Simulation summary

Task: estimate the r²SCAN+rVV10 result for amorphous SiB₁.₂₇₃ (density 1.993 g/cm³) (remark: a learned potential made the glass).
Answer: Young's modulus E 118.618 GPa, average atomic coordination 4.845, average distance between bonded atoms 2.024 angstrom, formation energy per atom (E_form) 0.382 eV/atom and pressure -5.865 GPa